DFT results

[HSE06 + Boltzmann transport with a constant mean free path] Zr6CuBi2 in P-62m, r2SCAN structure (remark: not checked against measurements): transverse orbital magnetoresistance Δρ/ρ (averaged over three axes, with field times mean free path at 100 T nm) = 0.93 %, transverse orbital magnetoresistance Δρ/ρ (averaged over three axes, with field times mean free path at 1000 T nm) = 34 %, longitudinal orbital magnetoresistance Δρ/ρ (averaged over three axes, with field times mean free path at 100 T nm) = 0.46 %, longitudinal orbital magnetoresistance Δρ/ρ (averaged over three axes, with field times mean free path at 1000 T nm) = 17 %